compound & case & method & remark & IR band intensity per simulation cell (electric field along the surface normal) [km/mol] \\
\hline
α-cristobalite SiO2(101) with 4.9 single silanols per nm² & band of the O-H stretch of hydrogen-bonded OH bonded to Ge (the higher in wavenumber of 2 such; one mode per cell) at the reacting site before the step Ge-O-H* + HfCl4 → Ge-O-HfCl3* + HCl (earlier: GeCl4 binds at O-H and loses Cl as HCl, then H2O replaces the grafted group's Cl with OH, releasing HCl (three times)), 1.6 nm² cell & r2SCAN+rVV10 & not checked against measurements & 99 \\
otherwise H-terminated Si(110) & band of the umbrella of CH3 bonded to Ge (one mode per cell) at the reacting site before the step CH3* + H* → CH4(g) (at two bonded surface atoms (Ge-CH3 and Ge-H)), lateral cell size 1.3 nm² & r2SCAN+rVV10 & not checked against measurements & 1.4 \\